Simulation summary

Within optB88-vdW//r²SCAN+rVV10, the reaction [C4H9S]* + HfCl4 → Cl* + [C4H9S]HfCl3 at a full inhibitor layer of butanethiol (bound by BuSH → C4H9S* + ½ H2; 5.6 per nm²), less one molecule per cell, on clean TiN(100) (1.78 nm² supercell) (remark: not checked against measurements; in the adsorbed product the ligand only bridges to the surface; other bonds change too; the reference layer relaxed to a lower form) is found to have a reaction energy from the separated reactants to the adsorbed products of 0.12 eV.

The reaction Mo(NtBu)2(NMe2)2 → C12H29MoN4* + H* (by C-H scission; Mo(NtBu)2(NMe2)2 = bis(tert-butylimido)bis(dimethylamido)molybdenum) on clean (110) surface of molybdenum (1.54 nm² supercell) was studied in optB88-vdW//r²SCAN+rVV10 (remark: not checked against measurements), where its energy of the adsorbed products relative to the separated reactants, with surface annealing equals -5.39 eV.

Within r²SCAN+rVV10, the reaction Hf(NEtMe)4 → HfC12H32N4(H)* (in which the surface's O-H bond parts, with what it took from the surface in brackets; Hf(NEtMe)4 = tetrakis(ethylmethylamido)hafnium) at a full inhibitor layer of butanethiol (bound by BuSH + OH* → C4H9S* + H2O; 3.3 per nm²) on a-HfO₂ with an OH site density of 6.7 sites/nm² (1.19 nm² supercell) (remark: not checked against measurements; one patch of a glass that a learned potential made) is found to have a reaction energy from the separated reactants to the adsorbed products of -1.50 eV.

Within optB88-vdW//rev-vdW-DF2, CH₂CHCCH(a) → CH₂CHCC(a) + H(a) on the Ru(101̄5) facet (remark: not checked against measurements) is found to have a reaction energy at infinite separation of the adsorbed species of -0.46 eV.

Within RPBE//rev-vdW-DF2, the reaction CH2CHCH* → CH2CHC* + H* on Ir(211) (remark: not checked against measurements) is found to have a reaction energy at infinite separation of the adsorbed species of -0.08 eV.

The reaction [C6H6N]* + Hf(MeCp)2Me(OMe) → Me* + [C6H6N]Hf(MeCp)2(OMe) (Hf(MeCp)2Me(OMe) = methoxo(methyl)bis(methylcyclopentadienyl)hafnium) at a full inhibitor layer of aniline (bound by aniline → C6H6N* + ½ H2; 5.4 per nm²), less one molecule per cell, on clean (111) surface of copper (1.48 nm² supercell) was studied in optB88-vdW//r²SCAN+rVV10 (remark: not checked against measurements; a surface atom is drawn up, over an unknown barrier; the separated products may be too high), where its reaction energy between isolated reactants and isolated products equals 1.48 eV.

Mo(NH₃)Br₄* dissociation to Mo(NH₃)Br₃* and Br* on the Mo/N termination of β-Mo₂N(001) was studied in optB88-vdW//rev-vdW-DF2 (remark: this method puts whole depositions too far uphill), where its reaction energy at infinite separation of the adsorbed species equals -0.15 eV.

The etch step H(g) → H (on the site's own Si), with the surface's Ge-Si (the named bond) parted (the first reaction of H• near the Si-Ge back bond of (*Ge)(*Si)(*SiH)SiH; Ge in place of one of the site's Si neighbours) on Si(100)-(2×1) passivated with one H per dimer atom (two per dimer) (1.18 nm² surface cell) was studied in r²SCAN+rVV10 (remark: not checked against measurements), where its reaction energy from the separated reactants to the product equals -1.13 eV.

Within RPBE//rev-vdW-DF2, the reaction HN(CH3)2* → N(CH3)2* + H* on Al/Co-terminated CoAl(110) (remark: not checked against measurements) is found to have a reaction energy at infinite separation of the adsorbed species of -0.05 eV.

the reaction Rh(CH₃)(CO)₂* + H* → Rh(CO)₂* + CH₄* on the Rh(211) surface was studied in rev-vdW-DF2 (remark: this method puts whole depositions too far uphill), where its reaction energy at infinite separation of the adsorbed species equals 0.00 eV.

the reaction Mo(CH3C(CH2)(CH3)N)((CH3)3CN)* → Mo((CH3)3CN)* + CH3C(CH2)(CH3)N* on Si-terminated Mo3Si(110) was studied in rev-vdW-DF2 (remark: this method puts whole depositions too far uphill), where its reaction energy at infinite separation of the adsorbed species equals 0.03 eV.

the reaction Al(CH3CH(CH2)CH3)(iPr-amd)* → Al(CH3CH(CH2)CH3)* + iPr-amd* on Al/Ni-terminated NiAl(110) (iPr-amd: N,N'-diisopropylacetamidinate) was studied in RPBE//rev-vdW-DF2 (remark: this method puts whole depositions too far uphill), where its reaction energy at infinite separation of the adsorbed species equals 0.32 eV.

The reaction Ru(CO)3(tmm·H)* + H2 → Ru(CO)2(tmm·H)(H2)* + CO on amorphous SiO2 with 4.1 OH per nm², carrying the product of O-H* + Ru(tmm)(CO)3 → O-Ru(CO)3(tmm·H)* (1.45 nm² cell) was studied in optB88-vdW//r²SCAN+rVV10 (remark: not checked against measurements; one patch of a glass that a learned potential made; the slab has a lower form), where its reaction energy from the separated reactants to the adsorbed products equals 0.94 eV, its reaction energy between isolated reactants and isolated products equals 1.14 eV and its E_des of the gaseous product equals 0.20 eV.

the dissociation of adsorbed Cu(CH₃N(CH₃)CH₂C(CH₃)O) into adsorbed Cu and adsorbed CH₃N(CH₃)CH₂C(CH₃)O on Al-terminated θ-CuAl₂(001) was studied in r²SCAN+rVV10//rev-vdW-DF2 (remark: this method puts whole depositions too far uphill; the surface itself rearranges), where its reaction energy at infinite separation of the adsorbed species equals -0.44 eV.

Within ωB97M-V//r²SCAN+rVV10, the reaction PhPO3H2 → C6H6O3P* + H* (by O-H scission; PhPO3H2 = phenylphosphonic acid) on amorphous Al2O3 with 7.2 OH per nm² (1.11 nm² cell) (remark: not checked against measurements; one patch of a glass that a learned potential made; other bonds change too; the slab has a lower form) is found to have an energy of the adsorbed products relative to the separated reactants, with surface annealing of -2.53 eV.

Within optB88-vdW//rev-vdW-DF2, the elementary step CH₄* + * → CH₃* + H* on Al₃Ti(110) with Al termination (remark: not checked against measurements) is found to have a reaction energy at infinite separation of the adsorbed species of 0.49 eV.

Within rev-vdW-DF2//r²SCAN+rVV10, the reaction H* + H* → H2(g) (recombinative desorption) at facing atoms of two dimer rows (Ge-H and Ge-H) on clean Si(001)-(2×1) apart from the reaction site (2.36 nm² surface cell) (remark: not checked against measurements; a bare dimer is flat rather than buckled in some state; a state with two lone dangling bonds may have a lower, spin-polarized form) is found to have a reaction energy to the separated products of 0.60 eV and a reaction energy to the adsorbed products, before desorption of 1.37 eV.

Within rev-vdW-DF2, the reaction Ta((CH3)3CN)* → Ta* + (CH3)3CN* on N-terminated ε-TaN(10-11) (remark: this method puts whole depositions too far uphill) is found to have a reaction energy at infinite separation of the adsorbed species of 0.24 eV.

Within optB88-vdW//rev-vdW-DF2, Zn(C₂H₅)₂F(ads) → Zn(C₂H₅)F(ads) + C₂H₅(ads) on W(110) (remark: this method puts whole depositions too far uphill; an adsorbate has partly split) is found to have a reaction energy at infinite separation of the adsorbed species of -0.74 eV.

Within r²SCAN+rVV10//rev-vdW-DF2, the elementary step AlHI* → AlI* + H* at the Al/Ir-terminated (110) surface of IrAl (remark: this method puts whole depositions too far uphill; a bond is so stretched that an adsorbate may be little more than its pieces) is found to have a reaction energy at infinite separation of the adsorbed species of -0.11 eV.

Within rev-vdW-DF2, the reaction AlClF* → AlCl* + F* on Al-terminated RuAl(100) (remark: this method puts whole depositions too far uphill) is found to have a reaction energy at infinite separation of the adsorbed species of 0.38 eV.

Within optB88-vdW//rev-vdW-DF2, the elementary step CHCC* + * → CCC* + H* on TaSi₂(101̄2) with Si termination (remark: not checked against measurements; the surface itself rearranges) is found to have a reaction energy at infinite separation of the adsorbed species of 0.32 eV.

CH₂NCH(ads) → CH₂NC(ads) + H(ads) on Ni-terminated δ-Ni₂Si(100) (axes b < a < c) was studied in RPBE//rev-vdW-DF2 (remark: not checked against measurements), where its reaction energy at infinite separation of the adsorbed species equals 0.16 eV.

Within optB88-vdW//rev-vdW-DF2, the reaction W(C6H6)* → W(cyclo[CCHCHCHCHCH])* + H* on Si-terminated tetragonal WSi2(112) (remark: this method puts whole depositions too far uphill) is found to have a reaction energy at infinite separation of the adsorbed species of -0.28 eV.

the Al(CH₃)₂* + Ti(CH₃)Cl₃* ⟶ Al(CH₃)₂Cl* + Ti(CH₃)Cl₂* step at the Al-terminated γ-TiAl (110) slab was studied in r²SCAN+rVV10//rev-vdW-DF2 (remark: this method puts whole depositions too far uphill; the energy of spin polarization is rev-vdW-DF2's; the slab's lower magnetic state isn't used), where its reaction energy at infinite separation of the adsorbed species equals 0.08 eV.

Within RPBE//rev-vdW-DF2, the dissociation of adsorbed CpH into adsorbed Cp and H on Co/Si-terminated CoSi₂(110) (remark: not checked against measurements) is found to have a reaction energy at infinite separation of the adsorbed species of 0.32 eV.

bond scission in CH₂NH₂* yielding CH₂NH* + H* on hexagonal MoSi₂(101̄1) terminated by Si atoms was studied in rev-vdW-DF2 (remark: not checked against measurements; the surface itself rearranges), where its reaction energy at infinite separation of the adsorbed species equals -0.44 eV.

Within r²SCAN+rVV10, the reaction C=C + H2O → C(OH)-CH of one molecule with one C=C bond in hydrogenated amorphous carbon (a-C:H) with 36% H (modelled as C96H54) (lowest found in a search over such bonds) (remark: this method missed its lab check on reaction energies; the glass is a bond-switching model) is found to have a ΔE_rxn (vs. free molecule + empty glass, negative = favourable) of -0.93 eV.

C₂H₂(ads) → 2 CH(ads) on NbSi₂(101̄2) with Si termination was studied in r²SCAN+rVV10//rev-vdW-DF2 (remark: not checked against measurements), where its reaction energy at infinite separation of the adsorbed species equals -0.37 eV.

the surface reaction SiIN(C(CH₃)(NCH₃))(CH₃)(ads) → Me-amd(ads) + SiI(ads) on RhSi(011) (MnP structure, Si termination, b < a < c) (Me-amd: N,N'-dimethylacetamidinate) was studied in r²SCAN+rVV10//rev-vdW-DF2 (remark: not checked against measurements), where its reaction energy at infinite separation of the adsorbed species equals 0.50 eV.

Within r²SCAN+rVV10//rev-vdW-DF2, the reaction CH3C(O)NCH* → CH3C(O)N* + CH* on Ni(111) (remark: not checked against measurements) is found to have a reaction energy at infinite separation of the adsorbed species of -0.39 eV.

Al(C₂H₅)Br* dissociation into AlBr* and C₂H₅* on the Al/Sc-terminated Al₃Sc(111) surface was studied in RPBE//rev-vdW-DF2 (remark: this method puts whole depositions too far uphill), where its reaction energy at infinite separation of the adsorbed species equals 0.40 eV.